{"formula": "CuTeSe3", "sg": "P-1", "xc": "r²SCAN+rVV10", "Drude plasma energy ħΩ_p [eV]": 2.27, "rms band velocity at the Fermi level [×10⁵ m/s]": 3.83, "resistivity–mean free path product (ρλ) [×10⁻¹⁶ Ω m²]": 42.6, "ħω_p,min [eV]": 0.92, "maximum plasma frequency [eV]": 3.57, "product of bulk resistivity and mean free path (ρ0λ) along the optimal axis [×10⁻¹⁶ Ω m²]": 20.0}